MACE-MPA-0 (machine-learned potential) run on hexagonal Sc3PtZn3Si2 (space group P-62m, no. 189) finished: arithmetic mean of the Voigt and Reuss shear moduli = 54.71 GPa, Young's modulus (Voigt–Reuss–Hill average) = 135.8 GPa, stiffness matrix element C11 = 143.1 GPa, stiffness matrix element C12 = 38.13 GPa, stiffness matrix element C13 = 70.01 GPa, stiffness matrix element C33 = 154.7 GPa
PBEsol run on tetragonal Nb2Ir2GaSb (space group I-42d, no. 122) finished: arithmetic mean of the Voigt and Reuss shear moduli = 74.92 GPa, Young's modulus (Voigt–Reuss–Hill average) = 199.0 GPa, stiffness matrix element C11 = 277.2 GPa, stiffness matrix element C12 = 151.9 GPa, stiffness matrix element C13 = 151.5 GPa, stiffness matrix element C33 = 273.6 GPa
PET-MAD-S 1.6 (machine-learned potential) run on LiRaAgAs2 (space group I-4m2) finished: arithmetic mean of the Voigt and Reuss shear moduli = 29.24 GPa, Young's modulus (Voigt–Reuss–Hill average) = 73.59 GPa, stiffness matrix element C11 = 90.49 GPa, stiffness matrix element C12 = 27.80 GPa, stiffness matrix element C13 = 34.16 GPa, stiffness matrix element C33 = 83.63 GPa
MEAM (force field) run on monoclinic Mn2Fe3Ni2 (space group C2/m, no. 12) (remark: not the ground state) finished: arithmetic mean of the Voigt and Reuss shear moduli = 54.74 GPa, Young's modulus (Voigt–Reuss–Hill average) = 147.6 GPa, Poisson's ratio (Voigt–Reuss–Hill average) = 0.348, polycrystalline longitudinal sound velocity = 5.430 km s⁻¹, isotropic aggregate VS = 2.623 km s⁻¹, θD from elastic constants = 385.9 K